Calculated properties

When the surface reaction Ir(CH₃C(O)CHC(CH₂)O)(ads) → Ir(ads) + CH₃C(O)CHC(CH₂)O(ads) on IrAl(110), Al/Ir-terminated is calculated with harmonic transition-state theory on rev-vdW-DF2 (remark: this method missed its lab check on barriers; an earlier saddle may be higher; the saddle is mainly another motion than the bond's breaking), the log10 of the forward rate constant in s⁻¹ (200 °C) is 0.4, the log10 of the forward rate constant in s⁻¹ (300 °C) is 2.8, the log10 of the forward rate constant in s⁻¹ (400 °C) is 4.4 and the log10 of the backward rate constant in s⁻¹ (300 °C, per site at unit coverages) is 3.4.
When a self-supporting film (orientation (111), thickness 1.78 nm) of iridium (Ir) (#225) (8 atomic layers, with 7.8 N atoms/nm² adsorbed in an ordered layer on the top face) is calculated with DFT-r2SCAN (remark: this method missed its lab check on elements' work functions; the adsorbed layer is unstable against desorbing as molecules), the work function (mean of the top and bottom faces) is 5.93 eV.
We ran HSE06 ΔSCF on r2SCAN+rVV10 geometries on a Cl atom (in Cl3HfMgO; bonded to Hf) of the adsorbed product of the step Mg-O-H* + HfCl4 → Mg-O-HfCl3* + HCl (earlier: MgCp2 binds at O-H and loses Cp as CpH, then H2O replaces the grafted group's Cp with OH, releasing CpH) on silanol-terminated SiO₂ (α-cristobalite, (101) face) with 4.9 single ≡Si–OH sites per nm² (coverage 0.61 per nm²) (remark: its lab check passed, but had no case like this; the product may have lower forms) and found that its core-level Cl 2p3/2 binding energy (from the vacuum level of the adsorbate-free surface, calibrated to one measured line) is 204.90 eV.
We ran ωB97M(2) with measured sublimation enthalpies and rev-vdW-DF2's formation energy of the solid on the reaction Pt(CH3)2(CO)2(g) + SiH4(g) → PtSi(s) + 2 CO(g) + 2 H2(g) + 2 CH3(g) (remark: the same calculation in ωB97M-V missed its lab check) and found that its reaction enthalpy at 298 K is 1.86 eV.
We ran r2SCAN ΔSCF on the mean line of the regular O atoms 3 to 5.5 Å from the metal in the monoclinic HfO2(001) in a stack of monoclinic HfO2(001) between TiN(111) electrodes (remark: one small model of the interface; the oxide's binding energies are probably too high) and found that its core-level O 1s binding energy (from the Fermi level, calibrated to one measured line) is 531.49 eV.
When the clean W(110) surface with adsorbed methanol (coverage 0.88 per nm², intact) is calculated with rev-vdW-DF2 (remark: the same calculation in r2SCAN+rVV10 missed its lab check), the adsorption energy (negative if bound) is -0.90 eV.
We ran rev-vdW-DF2 on r2SCAN+rVV10 geometries on one Xe atom on substrate-free graphene with a hexagonal six-vacancy cluster and O_C substitutions at its 6 rim sites (remark: r2SCAN+rVV10 missed its lab check on the few such cases measured; partly strain, at r2SCAN+rVV10's lattice constant) and found that its energy relative to the free gas (at the transition state for passing through) is 1.49 eV and its barrier to pass through the sheet from its physisorption well is 1.67 eV.
We ran DFT-r2SCAN on an O atom (bonded to 2 In, 1 Ga and 1 Zn; 3.27 Å from the defect) at interstitial H (charge -1; as a hydroxyl; nearest metals Zn at 2.4 Å, Ga at 2.5 Å, Zn at 2.6 Å, Ga at 2.7 Å and Zn at 2.7 Å) in amorphous In-Ga-Zn oxide (In:Ga:Zn = 1:2:1) (remark: not checked against measurements; a learned potential made the glass; it may ionize in a larger cell; metals trap two of the electrons, and in HSE06 such forms are almost never as stable as charge +1; without the cell's charged background, about 0.2 eV higher per unit of positive charge; with the core hole its sign may differ) and found that its initial-state O 1s binding-energy shift (relative to its element's mean in the defect-free film) is 0.32 eV and its initial-state O 1s binding-energy shift (relative to the same atom without the defect) is 0.01 eV.